First-principles data

[HSE03] Sn2PtS4Se2 (P3m1, No. 156), Bi substitutional on Se (next to 3 Pt), on 1 of 8 sublattice sites (remark: doubtful: the step to a band edge, which was taken from another method's bands, may not hold here): calculated gap between filled and empty levels = 0.000 eV
[PBE] GeSb2Se2Te2, P substitutional on Te (3-fold site) in a sheet, on 1 of 8 sublattice sites (remark: doubtful: the moment doesn't fit the electron count, so bands are partly filled on this k-mesh): calculated gap between filled and empty levels = 0.000 eV
[HSE06] Li6VCl8 (Fm-3m): calculated gap between filled and empty levels = 4.439 eV, largest spin moment on one atom = 2.655 μB
[PBEsol+D3] InGa3Al2P6 (R3, No. 146), neutral vacancy on the Al sublattice (site 1 of 2), cell size N_atoms = 24: calculated gap between filled and empty levels = 0.000 eV
[HSE06] Mo4S2Se5Te (P3m1, No. 156), Cl substitutional on Se (site 4 of 5), 20% Cl doping (remark: doubtful: the moment doesn't fit the electron count, so bands are partly filled on this k-mesh): calculated gap between filled and empty levels = 0.000 eV, net spin moment of the cell = 0.605 μB, largest spin moment on one atom = 0.533 μB
[LDA] V2Cl3Br3, two-dimensional (2D) nanosheet: calculated gap between filled and empty levels = 0.000 eV
[r2SCAN0] Cs2LiInCl4 (P4mm, No. 99), S substitutional on Cl (next to 1 Li), on 1 of 16 sublattice sites: calculated gap between filled and empty levels = 2.775 eV, net spin moment of the cell = 1 μB, largest spin moment on one atom = 0.520 μB
[HSE03] Na5MnO4 (Pmn21, No. 31), N substitutional on O (site 1 of 3), 12.5% N doping: calculated gap between filled and empty levels = 1.625 eV, net spin moment of the cell = 7 μB, largest spin moment on one atom = 3.628 μB